First-principles data

* NaLaS<sub>2</sub> (R-3m, No. 166): r2SCAN+rVV10 density 3.74 g/cm³, energy above competing phases -43 meV/atom, cohesive energy 5.01 eV/atom
* Sc<sub>2</sub>CI<sub>2</sub> (P-3m1, No. 164): r2SCAN+rVV10 hole mass in the heaviest direction 2.94 mₑ, holes' distance to the next band at their edge 0.00 eV, electrons' least distance to the next band, among the states near their edge 2.36 eV, holes' least distance to the next band, among the states near their edge 0.00 eV, mean hole mass within the layers 0.35 mₑ
* Cs<sub>2</sub>HgF<sub>4</sub> (I4/mmm, No. 139): DD-r2SCANH with spin-orbit coupling excess of the least direct gap over the band gap by DD-r2SCANH 1.50 eV
* SrZn<sub>2</sub>As<sub>2</sub> (P-3m1, No. 164), temperature: 300, grain: 50: r2SCAN+rVV10 lattice thermal conductivity in its best direction at 300 K by the Boltzmann equation in r2SCAN 6.64 W/(m K), lattice thermal conductivity in its worst direction at 300 K by the Boltzmann equation in r2SCAN 3.71 W/(m K), ratio of the best direction's lattice thermal conductivity to the worst's at 300 K by the Boltzmann equation in r2SCAN 1.79, mean lattice thermal conductivity with one isotope of each element at 300 K by the Boltzmann equation in r2SCAN 5.72 W/(m K), mean width of the phonons, as a share of their frequency, at 300 K by the Boltzmann equation in r2SCAN 1.9 %, share of the lattice thermal conductivity that is tunnelling between modes at 300 K by the Boltzmann equation in r2SCAN 2 %
* K2Na3TlO4 (Pmc21): r²SCAN volume 16.6 Å³ per atom
* rhombohedral NaAsF<sub>6</sub> (R-3, No. 148), gap: HSE06, wavelength: 589, thickness: 500: an independent-particle absorption spectrum (r2SCAN, shifted to HSE06's gap) (remark: on HSE06's gap) absorption coefficient at 589 nm 0.00 per μm, limiting solar efficiency of a film 500 nm thick 0.0 %, refractive index at 589 nm 1.37, birefringence at 589 nm 0.000, Abbe number 105.8
* SrPd<sub>2</sub>H<sub>3</sub> (Immm, No. 71): r²SCAN density 7.10 g/cm³, cohesive energy 3.29 eV/atom, states at Fermi level 0.138 per eV per atom
* KTeO<sub>2</sub>F (Cm, No. 8): HSE06 calculated band gap 4.13 eV
* Mn<sub>2</sub>FeNi (P4mm, No. 99): r²SCAN energy above competing phases 58 meV/atom, states at Fermi level 0.40 per eV per atom
* K<sub>2</sub>PtH<sub>6</sub> (Fm-3m, No. 225): r²SCAN net magnetic moment 0.00 μB per atom
* Na<sub>3</sub>PO<sub>4</sub> (P2<sub>1</sub>3, No. 198): PET-MAD, harmonic, on a structure that the potential relaxed and DFT didn't lowest optical phonon at Γ (negative if imaginary) by a learned potential -98 cm⁻¹, highest phonon at Γ without the LO shift by a learned potential 1097 cm⁻¹, lowest phonon among the waves that double the cell (negative if imaginary) by a learned potential -97 cm⁻¹, most imaginary phonon (negative, or 0 if there is none) by a learned potential -98 cm⁻¹, top of the phonon spectrum by a learned potential 1118 cm⁻¹
* AuScS2 (R-3m): r2SCAN+rVV10 formation energy -1.37 eV per atom
* ScMoC<sub>2</sub> (Pmmn, No. 59): r²SCAN volume 11.2 Å³ per atom
* K<sub>2</sub>GeAs<sub>2</sub>O<sub>6</sub> (R-3m, No. 166): HSE06 (remark: without LO-TO splitting) highest zone-center phonon frequency 786 cm⁻¹
* Re2Si (P63/mmc): r²SCAN density 15.72 g/cm³, cohesive energy 6.67 eV/atom, states at Fermi level 0.71 per eV per atom
* SrBi<sub>2</sub>O<sub>4</sub> (C2/m, No. 12): r2SCAN+rVV10 calculated band gap 3.07 eV
* NaAuIn2 (Cmcm): r²SCAN formation energy -0.38 eV per atom
* BaSn<sub>2</sub>SeI<sub>4</sub> (I4/mcm, No. 140): HSE06 calculated least direct gap 2.18 eV
* Rb<sub>2</sub>CdSiTe<sub>4</sub> (C2, No. 5): r2SCAN+rVV10 formation energy -0.72 eV per atom
* Cs<sub>2</sub>BiReO<sub>6</sub> (P3m1, No. 156): r²SCAN electronic permittivity 2.61, lowest optical vibration at Γ 28 cm⁻¹, highest vibration at Γ, with the longitudinal shift 926 cm⁻¹
* K<sub>2</sub>Se<sub>5</sub> (Cmcm, No. 63): r2SCAN+rVV10 net magnetic moment 0.00 μB per atom
* Y<sub>3</sub>ThIrI<sub>5</sub> (Cm, No. 8): r2SCAN+rVV10 density 6.43 g/cm³, cohesive energy 4.72 eV/atom, states at Fermi level 0.214 per eV per atom
* ScPtAl (Pnma, No. 62): r2SCAN, from the Fermi surface mean plasma frequency 3.73 eV
* BCl<sub>3</sub> (P6<sub>3</sub>/m, No. 176): r2SCAN+rVV10 calculated least direct gap 5.34 eV
* ThCuSbO (P4/nmm, No. 129): HSE06 calculated band gap 0.00 eV
* WMo<sub>2</sub>Te<sub>6</sub> (P-6m2, No. 187): a calculation of effective masses (r2SCAN on HSE06+D3's structure, without spin-orbit coupling) hole mass in the lightest direction 1.16 mₑ, holes' distance to the next band at their edge 0.17 eV, electrons' least distance to the next band, among the states near their edge 0.21 eV, holes' least distance to the next band, among the states near their edge 0.05 eV
* Mg<sub>2</sub>Ir<sub>5</sub>BeB<sub>2</sub> (P4/mbm, No. 127): r²SCAN volume 12.2 Å³ per atom
* SrVO2N (P4mm): HSE06, on the structure from r2SCAN, of the electrons alone, at long wavelengths refractive index in HSE06 2.275, birefringence in HSE06 0.124
* Sr2ZnP2 (Pmmn): r²SCAN density 3.98 g/cm³, energy above competing phases -57 meV/atom, cohesive energy 3.48 eV/atom
* LaBr<sub>4</sub>O<sub>2</sub>(ClO<sub>2</sub>) (P-1, No. 2): r2SCAN+rVV10 density 4.12 g/cm³, cohesive energy 3.12 eV/atom
* Na13C4F12 (P4/mmm): HSE06 calculated band gap 3.42 eV
* TaNbSe<sub>2</sub>S<sub>4</sub> (P2<sub>1</sub>/m, No. 11): r2SCAN+rVV10 spin polarisation of the current, negative for the minority spin 0.0 %, root-mean-square Fermi velocity 2.46 10⁵ m/s, lowest plasma frequency of any direction 0.70 eV, resistivity times mean free path 47.5 10⁻¹⁶ Ω m², resistivity times mean free path, along the best axis 20.0 10⁻¹⁶ Ω m², resistivity times mean free path, along the worst axis 243.7 10⁻¹⁶ Ω m²